Calculated properties

Ti solute in Ir (space group Fm-3m) was studied in r²SCAN (remark: this method missed its lab check on differences between solutes; this route is in doubt), where its equilibrium activation energy of diffusion by vacancies, from its most stable site equals 4.42 eV.
Within r²SCAN, Ru solute in Mo (space group Im-3m) (remark: this method missed its lab check on differences between solutes) is found to have an equilibrium activation energy of diffusion by vacancies, from its most stable site of 3.95 eV.
Dissolved Ti in Ru (space group P63/mmc) was studied in r²SCAN (remark: this method missed its lab check on differences between solutes), where its equilibrium activation energy of diffusion by vacancies, from its most stable site equals 5.01 eV.
La solute in Rh (space group Fm-3m) was studied in RPBE on r2SCAN geometries (remark: the same calculation in r2SCAN missed its lab check on differences between solutes), where its equilibrium activation energy of diffusion by vacancies, from its most stable site equals 2.52 eV.